Relaxed structures from a DFT study of these cases:
- a Ga vacancy with added 3 H near the interface of Al2SiO5 on GaN(0001)
- a Ga vacancy near the interface of Al2SiO5 on GaN(0001)

They can include metastable forms and reference structures, such as a clean host or a free molecule. Learned potentials proposed many of the starting structures, and made any amorphous part.

A periodic cell (Al30Ga74H7N75O76Si15, charge +2, net moment 2 μB), relaxed in r2SCAN:
277
Lattice="11.4785 0 0 -0.4415 11.47 0 0.5053 -0.5656 23.5528" pbc="T T T"
N 3.62 0.923 0.038
N 0.501 1.668 0.048
N 10.332 7.843 0.04
N 1.042 10.139 0.026
N 2.729 3.96 0.104
N 8.103 5.544 0.051
N 9.426 10.875 0.053
N 4.985 6.278 0.38
Ga 8.507 0.732 0.48
Ga 5.42 1.468 0.498
Ga 7.596 3.717 0.528
Ga 10.718 3.002 0.641
Ga 1.457 5.297 0.644
Ga 9.917 6.004 0.598
Ga 6.798 6.846 0.643
Ga 3.613 7.59 0.584
Ga 5.922 9.845 0.557
Ga 2.843 10.58 0.613
Ga 2.267 2.181 0.694
Ga 4.505 4.442 0.683
Ga 0.616 8.345 0.66
Ga 8.982 9.088 0.681
Ga -0.292 11.384 0.701
N 8.502 0.691 2.464
N 5.426 1.434 2.482
N 7.626 3.738 2.503
N 9.865 6.042 2.55
N 5.886 9.879 2.517
N 2.317 2.186 2.616
N 10.718 2.979 2.585
N 4.532 4.493 2.647
N 1.458 5.295 2.588
N 6.778 6.816 2.614
N 3.65 7.566 2.591
N 0.59 8.339 2.587
N 8.988 9.106 2.6
N 2.786 10.619 2.564
N -0.311 11.378 2.619
Ga 6.753 0.187 3.167
Ga 3.672 0.927 3.205
Ga 0.55 1.696 3.247
Ga 8.94 2.465 3.168
Ga 5.878 3.205 3.172
Ga 2.748 3.982 3.216
Ga 11.171 4.761 3.208
Ga 8.102 5.506 3.161
Ga 5.004 6.296 3.182
Ga 1.889 7.061 3.241
Ga 10.299 7.821 3.221
Ga 7.208 8.621 3.184
Ga 4.119 9.362 3.186
Ga 1.029 10.119 3.243
Ga 9.385 10.905 3.204
N 6.743 0.171 5.127
N 8.939 2.465 5.124
N 5.862 3.21 5.126
N 8.134 5.49 5.106
N 7.214 8.66 5.121
N 4.089 9.363 5.144
N 9.396 10.918 5.15
N 3.648 0.933 5.162
N 0.547 1.688 5.19
N 2.715 3.954 5.162
N 11.182 4.741 5.152
N 4.809 6.244 5.206
N 1.83 7.062 5.18
N 10.27 7.832 5.171
N 1.005 10.121 5.188
Ga 4.471 4.389 5.746
Ga 11.594 -0.083 5.837
Ga 8.5 0.695 5.795
Ga 5.416 1.429 5.788
Ga 2.303 2.181 5.827
Ga 10.701 2.967 5.791
Ga 7.619 3.727 5.781
Ga 1.446 5.263 5.816
Ga 9.905 6.018 5.79
Ga 7.161 6.926 5.837
Ga 3.548 7.63 5.782
Ga 0.543 8.355 5.841
Ga 8.987 9.161 5.808
Ga 5.845 9.869 5.807
Ga 2.764 10.632 5.832
H 5.375 6.396 6.056
N 6.778 6.815 7.648
N 8.504 0.688 7.741
N 5.391 1.436 7.731
N 10.706 2.973 7.738
N 7.611 3.724 7.723
N 4.495 4.395 7.697
N 9.851 6.027 7.722
N 3.576 7.65 7.724
N 8.94 9.109 7.749
N 5.83 9.864 7.749
N 11.574 -0.096 7.795
N 2.308 2.204 7.79
N 1.448 5.278 7.758
N 0.568 8.356 7.79
N 2.741 10.626 7.792
H 4.841 5.308 7.995
H 4.35 7.06 8.029
Ga 8.032 5.539 8.306
Ga 6.734 0.182 8.36
Ga 3.642 0.926 8.423
Ga 0.523 1.69 8.405
Ga 8.948 2.47 8.382
Ga 5.861 3.196 8.379
Ga 2.73 3.996 8.422
Ga 11.155 4.752 8.373
Ga 1.862 7.053 8.431
Ga 10.264 7.822 8.37
Ga 7.145 8.554 8.363
Ga 9.354 10.872 8.434
Ga 4.075 9.382 8.457
Ga 0.985 10.137 8.488
N 8.065 5.537 10.229
N 6.71 0.214 10.282
N 8.939 2.487 10.34
N 5.806 3.249 10.312
N 11.162 4.749 10.316
N 10.287 7.807 10.305
N 7.139 8.572 10.304
N 3.631 0.916 10.387
N 0.49 1.683 10.364
N 2.725 3.997 10.373
N 1.876 7.06 10.353
N 4.059 9.31 10.399
N 9.3 10.859 10.401
N 0.965 10.165 10.499
N 4.912 6.258 10.689
Ga 2.268 2.19 10.899
Ga 7.588 3.787 10.859
Ga 9.822 6.031 10.857
Ga 6.746 6.786 10.87
Ga 5.842 9.878 10.928
Ga 8.437 0.711 10.976
Ga 5.399 1.445 10.953
Ga 10.688 2.998 10.984
Ga 1.42 5.297 10.98
Ga 0.545 8.326 10.973
Ga 8.905 9.026 11.013
Ga 11.469 -0.072 11.061
Ga 4.477 4.436 11.082
Ga 2.793 10.604 11.127
Ga 3.572 7.583 11.182
H 9.044 8.718 12.501
O 5.964 10.341 12.642
O 7.53 3.824 12.703
O 9.764 5.656 12.698
O 6.818 6.418 12.669
O 8.331 1.069 12.844
O 5.435 1.804 12.808
O 2.211 2.055 12.756
O 0.869 8.177 12.792
O 11.051 0.349 12.907
O 11.083 3.141 12.883
O 4.11 4.125 12.921
O 1.155 5.456 12.864
O 3.259 10.452 12.894
O 3.505 7.147 12.956
Al 7.096 2.249 13.419
Al 0.583 1.751 13.512
Al 11.115 4.816 13.484
Al 8.161 5.425 13.501
Al 3.842 2.219 13.609
Al 2.087 6.665 13.821
Al 9.473 0.15 13.905
Si 6.4 10.059 14.133
O 8.086 10.071 14.057
Si 0.484 8.83 14.225
Al 6.311 7.033 14.284
Si 4.227 4.745 14.444
O 1.277 10.218 14.449
Si 2.819 10.796 14.389
O 8.091 7.022 14.608
O 10.435 8.912 14.564
O 3.438 0.893 14.681
O 5.886 8.628 14.652
O 5.503 5.592 14.829
O 8.688 4.46 14.871
Al 8.774 8.621 14.903
O 7.107 2.324 15.096
O 4.058 3.238 15.138
O 2.878 5.477 15.066
O 1.09 7.543 15.12
O 6.43 -0.315 15.215
O 0.731 1.671 15.182
O 11.157 5.211 15.258
O 9.692 0.69 15.5
O 3.487 10.255 15.846
Si 9.72 4.718 16.005
Al 11.512 6.73 16.464
O 8.498 9.138 16.498
Al 0.955 0.745 16.558
Si 6.627 2.403 16.575
Al 5.509 -0.346 16.662
Al 3.504 2.356 16.7
O 10.046 3.323 16.816
O 5.241 1.51 16.857
O 1.715 3.462 16.869
Al 2.692 5 16.899
O 9.665 6.082 16.932
O 0.661 10.503 16.886
Al 9.429 1.341 17.028
O 6.519 3.879 17.164
O 2.59 0.924 17.282
O 1.419 6.149 17.422
Al 2.555 10.596 17.377
O 3.849 6.573 17.473
O 6.728 6.814 17.529
O 11.074 8.087 17.494
O 7.729 1.646 17.591
Al 11.667 3.206 17.632
O 3.888 3.838 17.737
O 11.256 1.369 17.88
Si 8.091 9.693 17.908
O 6.495 10.19 17.894
Si 0.318 9.376 18.021
O 9.347 -0.309 18.235
Al 8.422 6.757 18.162
Si 5.294 6.887 18.212
O 1.965 9.014 18.197
O 4.112 10.771 18.21
Al 2.427 7.294 18.388
Al 5.449 4.013 18.501
O 8.359 8.416 18.904
O 11.317 4.181 19.03
O 4.875 8.185 19.09
Al 5.274 9.883 19.136
Al 10.712 0.147 19.269
O 8.787 5.344 19.272
O 5.368 5.607 19.301
O 11.203 10.182 19.255
O 9.218 2.607 19.436
Al 7.559 1.924 19.453
Si 9.804 4.161 19.619
O 6.145 2.941 19.687
O 2.247 6.929 20.02
O 7.41 0.359 20.236
O 10.696 0.942 20.902
O 5.481 10.006 20.937
Al 5.609 6.019 20.996
O 10.228 3.892 21.244
O 1.769 -0.357 21.288
O 1.449 2.581 21.311
O 2.442 4.708 21.326
O 9.486 7.241 21.276
O 6.398 7.531 21.256
O 3.014 9.115 21.34
O 7.725 2.48 21.386
O 0.329 8.632 21.422
O 8.141 9.818 21.355
Al 9.474 2.233 21.513
O 4.603 2.398 21.464
O 0.465 6.054 21.478
Si 2.446 6.339 21.499
Si 6.876 10.792 21.457
Si 6.149 2.997 21.59
Al 0.544 4.23 21.59
O 4.115 6.712 21.602
Al 8.016 8.102 21.61
Al 4.65 8.5 21.63
Al 0.845 1.002 21.739
O 6.164 4.614 21.73
Al 3.103 3.159 21.806
Si 10.967 7.313 21.843
Si 1.581 9.617 21.801
H 4.08 0.384 22.57
H 8.604 5.018 22.583
H 9.924 10.245 22.585
N 7.225 -0.357 23.236
N 9.501 1.943 23.411
N 2.358 6.53 23.395
N 6.311 2.687 23.474
N 11.736 4.175 23.513
N 7.786 8.023 23.543
N 4.68 8.765 23.525

A periodic cell (Al30Ga74H7N75O76Si15, charge +2, net moment 2 μB), relaxed in r2SCAN:
277
Lattice="11.4785 0 0 -0.4415 11.47 0 0.5053 -0.5656 23.5528" pbc="T T T"
N 3.598 0.923 0.04
N 8.097 5.542 0.041
N 10.299 7.844 0.039
N 7.266 8.623 -0.002
N 1.009 10.136 0.037
N 0.479 1.664 0.053
N 2.698 3.949 0.075
N 9.401 10.88 0.063
Ga 8.479 0.733 0.486
Ga 5.398 1.475 0.506
Ga 7.578 3.727 0.546
N 4.964 6.284 0.514
Ga 3.59 7.581 0.537
Ga 10.7 3.004 0.645
Ga 4.49 4.439 0.597
Ga 1.435 5.289 0.631
Ga 9.898 6.003 0.606
Ga 6.782 6.853 0.584
Ga 5.882 9.842 0.565
Ga 2.819 10.573 0.615
Ga 2.247 2.182 0.698
Ga 0.589 8.336 0.659
Ga 8.963 9.092 0.706
Ga -0.317 11.383 0.72
N 8.485 0.686 2.472
N 5.414 1.43 2.487
N 7.61 3.734 2.511
N 5.866 9.879 2.523
N 2.299 2.185 2.621
N 10.704 2.973 2.592
N 4.505 4.431 2.616
N 1.445 5.286 2.58
N 9.853 6.032 2.557
Ga 4.966 6.296 2.563
N 6.813 6.831 2.596
N 3.574 7.62 2.588
N 0.562 8.335 2.589
N 8.966 9.107 2.621
N 2.764 10.63 2.567
N -0.33 11.375 2.638
Ga 6.736 0.181 3.176
Ga 3.657 0.93 3.209
Ga 8.927 2.459 3.173
Ga 5.86 3.205 3.181
Ga 2.743 3.98 3.221
Ga 11.159 4.758 3.213
Ga 8.079 5.511 3.177
Ga 1.868 7.054 3.238
Ga 10.277 7.814 3.226
Ga 7.182 8.61 3.21
Ga 4.097 9.37 3.191
Ga 1.015 10.112 3.247
Ga 9.365 10.9 3.222
Ga 0.54 1.693 3.258
N 6.736 0.169 5.144
N 8.941 2.444 5.136
N 5.861 3.203 5.141
N 8.094 5.494 5.122
N 4.088 9.387 5.148
N 3.648 0.93 5.175
N 0.557 1.681 5.208
N 2.739 3.962 5.177
N 11.168 4.738 5.162
N 1.843 7.042 5.176
N 10.269 7.819 5.176
N 7.183 8.624 5.151
N 1.004 10.111 5.203
N 9.379 10.893 5.173
N 4.966 6.301 5.599
Ga 4.505 4.427 5.749
Ga 3.574 7.638 5.745
Ga 11.582 -0.098 5.835
Ga 8.49 0.677 5.813
Ga 5.412 1.427 5.799
Ga 2.321 2.181 5.845
Ga 10.703 2.959 5.792
Ga 7.627 3.724 5.766
Ga 1.443 5.252 5.814
Ga 9.852 6.016 5.778
Ga 6.858 6.829 5.769
Ga 0.548 8.331 5.829
Ga 8.949 9.109 5.801
Ga 5.847 9.862 5.816
Ga 2.763 10.632 5.848
H 5.038 6.362 6.627
N 10.718 2.943 7.748
N 7.632 3.712 7.719
N 4.48 4.377 7.731
N 9.871 6.003 7.719
N 6.856 6.816 7.678
N 3.462 7.726 7.678
N 11.569 -0.113 7.805
N 8.485 0.666 7.778
N 5.401 1.444 7.757
N 2.33 2.159 7.827
N 1.453 5.235 7.765
N 0.566 8.33 7.786
N 8.957 9.098 7.753
N 5.84 9.857 7.784
N 2.755 10.621 7.828
H 4.743 5.305 8.072
Ga 5.877 3.215 8.34
Ga 8.065 5.522 8.293
Ga 7.175 8.537 8.341
Ga 6.705 0.184 8.412
Ga 0.541 1.665 8.413
Ga 8.956 2.449 8.375
Ga 2.734 3.953 8.434
Ga 11.163 4.723 8.364
Ga 1.865 7.007 8.421
Ga 10.264 7.796 8.35
Ga 9.351 10.854 8.436
Ga 3.692 0.91 8.498
Ga 4.093 9.332 8.456
Ga 0.979 10.11 8.451
N 8.11 5.509 10.225
N 6.668 0.153 10.346
N 8.96 2.451 10.342
N 5.864 3.364 10.288
N 11.18 4.713 10.319
N 1.886 7.008 10.348
N 10.298 7.771 10.289
N 7.198 8.501 10.305
N 0.527 1.655 10.383
N 2.747 3.948 10.398
N 4.064 9.273 10.43
N 9.29 10.834 10.422
N 3.676 0.826 10.477
N 0.905 10.105 10.485
H 5.687 2.403 10.553
N 4.936 6.239 10.672
Ga 9.852 6.004 10.848
Ga 6.771 6.722 10.848
Ga 5.912 9.74 10.845
Ga 2.321 2.134 10.933
Ga 7.667 3.782 10.863
Ga 0.544 8.258 10.948
Ga 8.41 0.692 10.97
Ga 10.715 2.967 10.986
Ga 1.435 5.248 10.985
Ga 8.949 8.989 11.017
Ga 2.679 10.51 11.043
Ga 11.454 -0.08 11.061
Ga 4.471 4.445 11.1
Ga 3.583 7.524 11.157
Ga 5.254 0.498 11.708
H 9.066 8.614 12.495
O 5.875 10.474 12.577
O 7.577 3.867 12.702
O 9.808 5.688 12.704
O 6.863 6.435 12.666
O 8.307 1.101 12.836
O 2.219 2.119 12.797
O 0.92 8.166 12.764
O 3.369 10.832 12.817
O 11.06 0.383 12.903
O 5.438 1.881 12.901
O 11.079 3.153 12.896
O 1.188 5.446 12.874
O 4.134 4.184 12.962
O 3.52 7.173 12.953
Al 7.138 2.326 13.438
Al 0.589 1.779 13.528
Al 11.141 4.827 13.492
Al 8.206 5.474 13.496
Al 3.819 2.358 13.667
Al 2.093 6.691 13.81
Al 9.486 0.203 13.878
O 8.074 10.119 13.92
Si 6.41 10.134 14.075
Si 0.539 8.877 14.174
Al 6.364 7.089 14.261
O 1.424 10.225 14.31
O 10.489 9.09 14.448
Si 2.893 10.929 14.393
Si 4.258 4.84 14.48
O 5.874 8.693 14.494
O 8.139 7.107 14.589
O 3.441 1.017 14.752
O 5.54 5.679 14.847
Al 8.843 8.706 14.803
O 8.705 4.53 14.886
O 6.433 -0.242 15.14
O 7.153 2.404 15.106
O 2.903 5.556 15.096
O 1.08 7.588 15.095
O 0.742 1.685 15.197
O 4.093 3.341 15.19
O 11.184 5.237 15.262
O 9.663 0.746 15.469
O 3.556 10.337 15.819
Si 9.747 4.758 16.017
O 8.571 9.299 16.367
Al 11.542 6.762 16.461
Al 1.028 0.81 16.594
Si 6.657 2.462 16.579
Al 5.613 -0.319 16.667
Al 3.571 2.394 16.737
O 5.285 1.551 16.84
O 10.068 3.358 16.823
O 0.754 10.55 16.8
O 1.735 3.506 16.903
Al 2.727 5.04 16.939
O 9.704 6.119 16.944
Al 9.454 1.385 17.011
O 6.556 3.93 17.178
O 2.645 0.976 17.339
O 1.444 6.195 17.425
O 11.113 8.164 17.416
Al 2.645 10.65 17.387
O 3.884 6.637 17.543
O 6.744 6.841 17.543
O 7.743 1.648 17.556
Al 11.685 3.245 17.662
O 3.929 3.883 17.771
Si 8.134 9.742 17.805
O 6.526 10.204 17.751
O 11.284 1.404 17.875
Si 0.378 9.438 17.948
O 9.356 -0.258 18.222
Al 8.432 6.764 18.168
O 2.015 9.064 18.171
O 4.196 10.828 18.209
Si 5.335 6.965 18.285
Al 2.442 7.34 18.408
Al 5.502 4.072 18.532
O 8.419 8.467 18.78
O 11.295 4.163 19.083
O 4.988 8.309 19.117
Al 5.422 10.056 19.189
O 11.264 10.247 19.177
Al 10.733 0.176 19.251
O 8.779 5.336 19.253
O 5.412 5.657 19.35
Al 7.525 1.809 19.417
O 9.172 2.578 19.43
Si 9.759 4.132 19.628
O 6.179 2.913 19.654
O 7.104 0.163 20.017
O 2.219 6.933 20.022
O 10.679 0.922 20.9
O 5.385 9.989 21.036
Al 5.668 5.97 21.083
O 1.766 -0.367 21.298
O 7.671 2.14 21.339
O 1.411 2.571 21.294
O 10.151 3.862 21.257
O 2.383 4.708 21.306
O 9.434 7.288 21.263
O 6.392 7.525 21.288
O 8.072 9.867 21.305
O 4.591 2.468 21.422
O 0.38 6.049 21.448
O 0.265 8.652 21.422
O 2.95 9.029 21.368
Al 9.45 2.189 21.528
Si 6.176 2.947 21.544
Si 2.443 6.336 21.495
Si 6.776 10.797 21.461
Al 0.493 4.236 21.573
O 6.395 4.549 21.631
O 4.12 6.656 21.59
Al 7.983 8.152 21.65
Al 4.616 8.463 21.614
Al 0.834 0.989 21.749
Al 3.061 3.162 21.781
Si 10.917 7.318 21.837
Si 1.542 9.599 21.815
H 4.057 0.374 22.572
H 8.604 4.993 22.574
H 9.916 10.244 22.596
N 7.195 -0.344 23.233
N 9.478 1.944 23.42
N 6.314 2.676 23.43
N 2.322 6.525 23.367
N 11.711 4.172 23.503
N 4.649 8.761 23.516

A periodic cell (Al30Ga74H7N75O76Si15, charge +1, net moment 1 μB), relaxed in r2SCAN:
277
Lattice="11.4785 0 0 -0.4415 11.47 0 0.5053 -0.5656 23.5528" pbc="T T T"
N 3.594 0.923 0.022
N 7.246 8.609 0.037
N 1.002 10.136 0.034
N 0.475 1.664 0.056
N 2.703 3.963 0.082
N 8.082 5.555 0.075
N 10.29 7.847 0.056
N 9.39 10.875 0.072
Ga 8.466 0.725 0.491
Ga 5.39 1.493 0.488
Ga 7.579 3.734 0.538
Ga 3.645 7.535 0.524
Ga 5.856 9.836 0.548
Ga 10.693 3.005 0.639
Ga 4.513 4.515 0.572
Ga 1.421 5.294 0.616
Ga 9.887 6.005 0.596
Ga 6.705 6.83 0.613
Ga 0.592 8.333 0.646
Ga 2.825 10.554 0.577
Ga 2.25 2.19 0.677
Ga 8.947 9.083 0.709
Ga -0.322 11.38 0.709
N 8.48 0.689 2.478
N 5.404 1.443 2.473
N 7.608 3.739 2.509
N 3.625 7.562 2.532
N 5.857 9.885 2.518
N 2.765 10.619 2.548
N 2.3 2.188 2.606
N 10.699 2.98 2.59
N 4.517 4.497 2.553
N 1.433 5.294 2.572
N 9.839 6.04 2.561
N 6.734 6.813 2.581
N 0.571 8.334 2.584
N 8.961 9.103 2.63
N -0.335 11.378 2.631
Ga 5.845 3.223 3.141
Ga 4.956 6.289 3.145
Ga 6.725 0.189 3.159
Ga 3.653 0.924 3.185
Ga 0.536 1.7 3.239
Ga 8.92 2.467 3.163
Ga 2.75 3.993 3.171
Ga 11.151 4.766 3.204
Ga 8.062 5.522 3.158
Ga 1.889 7.059 3.213
Ga 10.284 7.817 3.219
Ga 7.17 8.605 3.18
Ga 4.091 9.345 3.154
Ga 1.014 10.115 3.227
Ga 9.361 10.9 3.213
N 6.731 0.185 5.129
N 8.932 2.467 5.128
N 5.848 3.225 5.108
N 2.741 3.983 5.138
N 8.067 5.521 5.123
N 4.965 6.285 5.136
N 7.174 8.609 5.138
N 4.087 9.355 5.128
N 3.641 0.93 5.153
N 0.545 1.695 5.191
N 11.155 4.759 5.157
N 1.876 7.056 5.168
N 10.281 7.83 5.174
N 1.002 10.119 5.183
N 9.377 10.896 5.165
Ga 4.512 4.489 5.7
Ga 6.742 6.811 5.692
Ga 3.656 7.567 5.738
Ga 11.585 -0.09 5.821
Ga 8.494 0.693 5.784
Ga 5.401 1.453 5.768
Ga 2.315 2.204 5.799
Ga 10.695 2.977 5.779
Ga 7.607 3.738 5.75
Ga 1.44 5.269 5.786
Ga 9.833 6.037 5.764
Ga 0.569 8.341 5.818
Ga 8.943 9.108 5.779
Ga 5.842 9.872 5.774
Ga 2.768 10.618 5.809
N 8.505 0.694 7.74
N 5.386 1.473 7.725
N 10.701 2.979 7.736
N 7.601 3.742 7.715
N 4.464 4.418 7.67
N 1.439 5.272 7.746
N 9.841 6.041 7.715
N 6.829 6.857 7.653
N 3.516 7.698 7.672
N 8.954 9.11 7.74
N 5.837 9.88 7.74
N 11.579 -0.096 7.791
N 2.304 2.195 7.778
N 0.58 8.357 7.782
N 2.758 10.617 7.785
H 4.636 5.38 7.945
H 5.891 6.638 7.973
Ga 6.726 0.212 8.343
Ga 8.085 5.518 8.314
Ga 3.647 0.929 8.415
Ga 0.521 1.693 8.395
Ga 8.943 2.476 8.374
Ga 5.845 3.239 8.376
Ga 2.711 3.981 8.411
Ga 11.152 4.757 8.363
Ga 1.866 7.035 8.428
Ga 10.277 7.826 8.362
Ga 7.19 8.64 8.368
Ga 9.364 10.881 8.425
Ga 4.099 9.363 8.457
Ga 0.998 10.141 8.476
H 4.735 6.291 9.548
N 8.066 5.557 10.234
N 6.712 0.235 10.266
N 8.944 2.5 10.336
N 5.807 3.28 10.315
N 11.168 4.761 10.315
N 10.3 7.817 10.297
N 7.141 8.579 10.299
N 3.638 0.92 10.385
N 0.498 1.696 10.359
N 2.737 4.009 10.374
N 1.898 7.058 10.353
N 4.072 9.305 10.399
N 9.309 10.863 10.406
N 0.979 10.176 10.488
N 4.908 6.278 10.551
Ga 5.403 1.467 10.946
Ga 2.279 2.2 10.899
Ga 7.597 3.801 10.864
Ga 9.832 6.046 10.865
Ga 6.742 6.8 10.911
Ga 5.847 9.898 10.914
Ga 8.441 0.721 10.971
Ga 10.697 3.01 10.988
Ga 1.426 5.303 10.995
Ga 0.565 8.333 10.955
Ga 8.914 9.029 11.013
Ga 11.485 -0.059 11.06
Ga 4.483 4.468 11.108
Ga 2.808 10.604 11.13
Ga 3.588 7.585 11.221
H 9.005 8.649 12.488
O 6.012 10.374 12.614
O 7.562 3.838 12.707
O 9.787 5.678 12.705
O 6.832 6.411 12.688
O 8.349 1.092 12.837
O 5.449 1.828 12.798
O 2.23 2.091 12.755
O 0.914 8.184 12.754
O 11.086 0.374 12.908
O 11.097 3.158 12.888
O 1.183 5.447 12.891
O 3.302 10.393 12.885
O 4.143 4.161 12.951
O 3.542 7.118 12.977
Al 7.11 2.264 13.419
Al 0.612 1.779 13.528
Al 11.125 4.829 13.512
Al 8.188 5.434 13.523
Al 3.859 2.224 13.626
Al 9.503 0.182 13.895
Al 2.146 6.624 13.863
O 8.135 10.093 14.017
Si 6.448 10.088 14.105
Si 0.533 8.817 14.191
Al 6.343 7.044 14.302
O 1.326 10.196 14.443
Si 2.87 10.766 14.383
Si 4.279 4.745 14.493
O 10.477 8.893 14.49
O 3.46 0.864 14.632
O 8.12 7.031 14.629
O 5.934 8.655 14.617
O 8.777 4.468 14.873
O 5.564 5.589 14.86
Al 8.823 8.633 14.867
O 7.098 2.413 15.085
O 2.951 5.495 15.142
O 1.135 7.537 15.095
O 6.47 -0.272 15.166
O 0.793 1.741 15.199
O 4.085 3.23 15.16
O 11.199 5.242 15.284
O 9.73 0.762 15.47
O 3.55 10.26 15.848
Si 9.765 4.751 16.046
O 8.608 9.235 16.433
Al 0.082 6.756 16.46
Al 1.061 0.831 16.582
Si 6.67 2.444 16.584
Al 5.609 -0.371 16.66
Al 3.628 2.408 16.792
O 5.305 1.526 16.856
O 10.106 3.37 16.877
O 0.751 10.583 16.878
Al 9.493 1.368 17.02
O 1.775 3.513 17.009
Al 2.774 5.05 17.013
O 9.689 6.115 16.962
O 6.611 3.901 17.223
O 2.689 0.978 17.305
O 1.453 6.191 17.44
O 11.141 8.158 17.413
Al 2.65 10.636 17.395
O 7.775 1.611 17.526
Al 11.712 3.243 17.733
O 3.884 6.616 17.707
O 6.702 6.795 17.73
O 4.015 3.896 17.773
Si 8.134 9.708 17.846
O 6.522 10.138 17.763
O 11.307 1.393 17.893
Si 0.379 9.432 17.979
O 9.36 -0.274 18.239
Al 8.422 6.744 18.235
O 2.014 9.064 18.2
O 4.202 10.811 18.22
Si 5.317 6.91 18.53
Al 2.407 7.34 18.46
Al 5.576 4.093 18.605
O 8.428 8.452 18.84
O 11.314 4.109 19.19
Al 5.434 10.075 19.225
O 11.236 10.199 19.22
Al 10.744 0.152 19.262
O 8.813 5.312 19.274
O 4.959 8.312 19.29
Al 7.541 1.723 19.384
O 9.163 2.543 19.448
O 6.207 2.82 19.641
O 5.392 5.595 19.557
Si 9.747 4.093 19.673
O 7.089 0.078 19.958
O 2.07 6.967 20.062
O 10.682 0.902 20.911
O 5.355 10.029 21.089
O 1.751 -0.371 21.296
O 7.665 1.961 21.346
O 1.42 2.564 21.297
O 10.105 3.816 21.301
O 2.334 4.723 21.302
O 9.394 7.301 21.292
O 6.363 7.496 21.343
O 8.05 9.864 21.341
O 4.615 2.604 21.415
O 0.24 8.646 21.447
O 2.938 9.047 21.359
Al 9.435 2.139 21.54
Si 6.245 2.929 21.51
Al 0.46 4.228 21.546
O 6.704 4.472 21.503
Al 5.681 5.872 21.501
O 0.28 6.018 21.465
Si 2.431 6.349 21.497
O 4.062 6.676 21.507
Al 4.616 8.435 21.515
Si 6.761 10.808 21.476
Al 7.939 8.143 21.681
Al 0.835 0.989 21.753
Al 3.054 3.2 21.784
Si 10.88 7.314 21.849
Si 1.526 9.592 21.807
H 4.051 0.359 22.554
H 8.55 5.002 22.607
H 9.9 10.234 22.605
N 7.186 -0.341 23.253
N 9.472 1.932 23.434
N 6.32 2.69 23.419
N 2.321 6.52 23.368
N 11.698 4.166 23.502
N 5.484 5.715 23.532
N 4.637 8.736 23.491
